Calculated properties

With r2SCAN meta-GGA, we obtain for BaRhIrSi$_{2}$ (I$\bar{4}$m2) a reflectance at a wavelength of 450 nm of 41 %, a reflectance at a wavelength of 550 nm of 41 %, a reflectance at a wavelength of 633 nm of 51 % and a reflectance at a wavelength of 650 nm of 53 %.

Calculations on Y$_{4}$SiAs$_{2}$Se (I$\bar{4}$m2) with r2SCAN meta-GGA yield a number of 4d electrons per yttrium atom in filled states of 2.0, a number of 3p electrons per silicon atom in filled states of 3.2, a mean energy of the filled silicon 3p states measured from the Fermi level of -1.28 eV, a number of 4s electrons per arsenic atom in filled states of 1.5, a mean energy of the filled arsenic 4s states measured from the Fermi level of -10.58 eV and a number of 4p electrons per arsenic atom in filled states of 4.0.

Calculations on AgPtSbO6 (P-31c) with r2SCAN meta-GGA yield a N(E$_{F}$) with SOC of 0.34 per eV per atom.

With r2SCAN meta-GGA, we obtain for YSc (Pmma) a shortest Sc–Sc distance of 3.39 Å and a minimum yttrium–scandium bond distance d$_{min}$ of 3.39 Å.

Calculations on TmOsB$_{2}$ (Pnma) with r2SCAN meta-GGA yield a Tm 5d contribution to N(E$_{F}$) in states per eV per Tm atom of 0.22, an Os 5d contribution to N(E$_{F}$) in states per eV per Os atom of 0.73 and a B 2p contribution to N(E$_{F}$) in states per eV per B atom of 0.18.

Calculations on EuSnI$_{4}$ (P2/m) with r²SCAN+rVV10 shifted to the HSE06 gap yield a long-wavelength refractive index of 2.13, an optical dielectric constant of 4.55, a real part of the complex refractive index at 589 nm of 2.23, a Δn (long-wavelength limit) of 0.071, an optical anisotropy Δn (589 nm) of 0.095 and a photon energy at which the direct absorption coefficient reaches 1 μm⁻¹ of 2.77 eV.

With r2SCAN meta-GGA, we obtain for Na$_{2}$TlInS$_{4}$ (P2/m) a number of 3p electrons per sulfur atom in filled states of 4.8 and a VBM-referenced center of mass of the occupied S 3p partial DOS of -1.64 eV.

With r²SCAN+U+rVV10, we obtain for CuMoTeO$_{6}$ (P2$_{1}$2$_{1}$2) an average volume per atom of 12.8 Å³/atom.

With HSE06 hybrid DFT, we obtain for NaCrTi$_{2}$O$_{6}$ (C2/c) a computed E$_{g}$ of 4.19 eV.

With r2SCAN meta-GGA, we obtain for Mg$_{3}$AgZn$_{8}$ (P3m1) a L* value of 90, a color coordinate a* of 0.00, a CIELAB b* (+ yellow, − blue) of -1 and a chroma (C*$_{ab}$) of 1.

With r2SCAN meta-GGA, we obtain for InCrZrS3 (Cmcm) a mean Bader basin volume V$_{Bader}$ of In of 25.7 Å³, a mean Bader basin volume V$_{Bader}$ of Cr of 12.7 Å³, a mean Bader basin volume V$_{Bader}$ of Zr of 12.5 Å³ and a mean Bader basin volume V$_{Bader}$ of S of 25.3 Å³.

With HSE06 hybrid DFT, we obtain for Sr$_{2}$LaNbO$_{6}$ (P2$_{1}$/c) a computed E$_{g}$ of 4.74 eV.